Simulation summary

crystal  symmetry  case  functional  E_vac − E_F [eV]
Sc4C2F3  P-3m1  sheet, 2 layers  r2SCAN+D3(BJ)  3.68